{"formula": "MoN", "sg": "#62", "case": "one C atom captured by the Mo monovacancy, C in 1-fold N coordination, displaced host N, vacancy-formation cost included, C sourced from CH4 → H2 release, removed Mo to elemental Mo", "xc": "RPBE on rescaled r²SCAN geometries", "remark": "not checked against measurements; the defect's cell may have distorted, which slightly raises its energy", "energy of solution ΔE_sol (ZPE not included) [eV]": 4.59, "ZPE-corrected solution energy (ZPE from r2SCAN) [eV]": 4.07}
{"formula": "CoSi2", "sg": "Fm-3m", "case": "Ga on Si's site, rich limits set by the pure elements or spontaneous vacancies, ignoring other compounds", "xc": "DFT-r2SCAN", "remark": "not checked against measurements", "solution energy of Ga under Co-rich conditions, relative to bulk Ga [eV]": 0.15, "solution energy of Ga under Si-rich conditions, relative to bulk Ga [eV]": 0.76}
{"formula": "an extra Mg atom in amorphous La2Si2O7", "case": "charge +2, Fermi level at mid-gap, mean over cells' lowest sites", "xc": "DFT-r2SCAN", "remark": "not checked against measurements; a learned potential made the glass; the glass settled further in some cells", "solution energy referenced to bulk Mg [eV]": -3.60, "solution energy referenced to the isolated Mg atom [eV]": -5.31}
{"formula": "RhSi", "sg": "#62", "case": "one Cl atom captured by the Rh monovacancy, Cl adjacent to 4 Si and 1 Rh, including the cost of creating the vacancy, HCl as Cl source with H2 as by-product, elemental reservoir for the removed Rh", "xc": "RPBE on rescaled r²SCAN geometries", "remark": "not checked against measurements", "energy of solution ΔE_sol (ZPE not included) [eV]": 5.15, "ZPE-corrected solution energy (ZPE from r2SCAN) [eV]": 5.15}
{"formula": "interstitial Pt in a-SiN:H with 20 at.% H", "case": "charge state +1, E_F at midgap, averaged over the lowest-energy site of each cell", "xc": "r²SCAN+rVV10 on r²SCAN geometries", "remark": "not checked against measurements; the glass is a bond-switching model; the glass settled further in some cells; charge or spin leaves the guest in some cells", "solution energy referenced to bulk Pt [eV]": 2.04, "solution energy referenced to the isolated Pt atom [eV]": -4.07}
{"formula": "OsAl", "sg": "#221", "case": "Ga-for-Al substitution (GaAl)", "xc": "optB86b-vdW on r²SCAN geometries", "remark": "not checked against measurements", "dissolution energy of Ga with elemental bulk Ga and Al as reference states [eV]": 0.95}
{"formula": "Ni3Si", "sg": "#221", "case": "Cl interstitial (Cl_i), ground-state site, Cl–Ni coordination number 6, chlorine uptake from HCl with H2 evolution", "xc": "DFT-r2SCAN", "remark": "not checked against measurements; the small cell strains the interstitial, raising its energy", "energy of solution ΔE_sol (ZPE not included) [eV]": 7.54, "heat of solution with zero-point correction [eV]": 7.57}
{"formula": "MoSi2", "sg": "#139", "case": "one B atom captured by the Mo monovacancy, B adjacent to 4 Si and 3 Mo, including the cost of creating the vacancy, B2H6 as B source with H2 as by-product, elemental reservoir for the removed Mo", "xc": "DFT-r2SCAN", "remark": "not checked against measurements; vacancy energies converge slowly with the cell's size in this crystal", "energy of solution ΔE_sol (ZPE not included) [eV]": 5.55, "heat of solution with zero-point correction [eV]": 5.22}
{"formula": "Nb2N", "sg": "#162", "case": "Rh-for-Nb substitution (RhNb), rich limits from the elemental reference phases or the onset of spontaneous vacancy formation, neglecting secondary compound phases", "xc": "PBEsol on r²SCAN geometries", "remark": "not checked against measurements", "solution energy of Rh under Nb-rich conditions, relative to bulk Rh [eV]": 2.19, "solution energy of Rh under N-rich conditions, relative to bulk Rh [eV]": 0.58}
{"formula": "added Ir atom in a-TiSi2O6", "case": "charge state +2, E_F at midgap, averaged over the lowest-energy site of each cell", "xc": "r²SCAN+rVV10 on r²SCAN geometries", "remark": "not checked against measurements; a learned potential made the glass; the glass settled further in some cells", "solution energy referenced to bulk Ir [eV]": 3.55, "solution energy referenced to the isolated Ir atom [eV]": -4.03}
{"formula": "Ti", "sg": "#194", "case": "Be interstitial (Be_i)", "xc": "PBEsol on r²SCAN geometries", "remark": "not checked against measurements", "solution energy of Be relative to bulk Be [eV]": 1.68}
{"formula": "MoP", "sg": "#187", "case": "Mn-for-Mo substitution (MnMo)", "xc": "DFT-r2SCAN", "remark": "not checked against measurements", "dissolution energy of Mn with elemental bulk Mn and Mo as reference states [eV]": 0.90}
{"formula": "interstitial W in a-SiCN:H with 21 at.% H", "case": "charge state +3, E_F at midgap, averaged over the lowest-energy site of each cell", "xc": "PBEsol on r²SCAN geometries", "remark": "not checked against measurements; the glass is a bond-switching model; the guest binds to a flaw of the glass in some cells; the glass settled further in some cells", "solution energy referenced to bulk W [eV]": 4.63, "solution energy referenced to the isolated W atom [eV]": -4.51}
{"formula": "added Ag atom in a-La2Si2O7", "case": "charge state +2, E_F at midgap, averaged over the lowest-energy site of each cell", "xc": "DFT-r2SCAN", "remark": "not checked against measurements; a learned potential made the glass; the glass settled further in some cells", "solution energy referenced to bulk Ag [eV]": 3.01, "solution energy referenced to the isolated Ag atom [eV]": 0.13}
{"formula": "IrSi", "sg": "#62", "case": "one S atom captured by the Ir monovacancy, S coordination: 4 Si + 1 Ir, incl. E_f of the Ir vacancy, μ_S from S2(g), μ_Ir from elemental Ir", "xc": "DFT-r2SCAN", "remark": "not checked against measurements", "energy of solution ΔE_sol (ZPE not included) [eV]": 1.85, "heat of solution with zero-point correction [eV]": 1.89}
{"formula": "an extra Ag atom in amorphous SiOCN with 11% H", "case": "charge 0, mean over cells' lowest sites", "xc": "HSE06 on r²SCAN geometries", "remark": "not checked against measurements; the glass is a bond-switching model", "solution energy referenced to the isolated Ag atom [eV]": -0.19}
{"formula": "IrAl", "sg": "Pm-3m", "case": "Ta on Ir's site", "xc": "PBEsol on r²SCAN geometries", "remark": "not checked against measurements", "dissolution energy of Ta with elemental bulk Ta and Ir as reference states [eV]": 2.69}
{"formula": "TaSi2", "sg": "#180", "case": "Ca-for-Si substitution (CaSi), rich limits from the elemental reference phases or the onset of spontaneous vacancy formation, neglecting secondary compound phases", "xc": "RPBE on r²SCAN geometries", "remark": "not checked against measurements", "solution energy of Ca under Ta-rich conditions, relative to bulk Ca [eV]": 2.83, "solution energy of Ca under Si-rich conditions, relative to bulk Ca [eV]": 3.50}
{"formula": "added Ni atom in a-Nb2O5", "case": "charge state +3, E_F at midgap, averaged over the lowest-energy site of each cell", "xc": "r²SCAN+rVV10 on r²SCAN geometries", "remark": "not checked against measurements; a learned potential made the glass", "solution energy referenced to bulk Ni [eV]": -1.07, "solution energy referenced to the isolated Ni atom [eV]": -5.91}
{"formula": "interstitial Y in a-SiCN:H with 21 at.% H", "case": "q = 0, ensemble mean over amorphous models, lowest-energy site in each", "xc": "HSE06 on r²SCAN geometries", "remark": "not checked against measurements; the glass is a bond-switching model; the guest binds to a flaw of the glass in some cells; the glass settled further in some cells", "solution energy referenced to the isolated Y atom [eV]": -5.22}
{"formula": "additional Ag atom in phosphosilicate glass (PSG) containing one P atom for every eight Si atoms", "case": "q = 0, ensemble mean over amorphous models, lowest-energy site in each", "xc": "PBEsol on r²SCAN geometries", "remark": "not checked against measurements; the glass is a bond-switching model", "solution energy referenced to bulk Ag [eV]": 2.95, "solution energy referenced to the isolated Ag atom [eV]": -0.14}
{"formula": "NbSi2", "sg": "#180", "case": "Pd interstitial (Pd_i)", "xc": "PBEsol on r²SCAN geometries", "remark": "not checked against measurements", "solution energy of Pd relative to bulk Pd [eV]": 2.66}
{"formula": "Ta5N6", "sg": "P63/mcm", "case": "Si on Ta's site, the lowest of the inequivalent sites", "xc": "PBEsol on r²SCAN geometries", "remark": "not checked against measurements", "dissolution energy of Si with elemental bulk Si and Ta as reference states [eV]": 1.78}
{"formula": "Ta4N3", "sg": "#139", "case": "Re interstitial (Re_i), vacancy-ordered rock-salt structure", "xc": "DFT-r2SCAN", "remark": "not checked against measurements; the ideal crystal is unstable in this method", "solution energy of Re relative to bulk Re [eV]": 8.26}